Computed values

Compound	Symmetry	Functional	Energy of formation [eV/atom]
tetragonal calcium imide	P4/nmm	GGA-PBE	-0.7